{"compound": "Ni3Sn2Bi2", "space_group": "C2/m", "system": "-1.5% biaxial strain in the (001) plane", "method": "LDA", "density of states within about 0.2 eV of the Fermi level [states/eV per atom]": 0.449, "energy relative to the unstrained cell [meV/atom]": 3.929, "mean in-plane stress, positive in tension [GPa]": -2.383}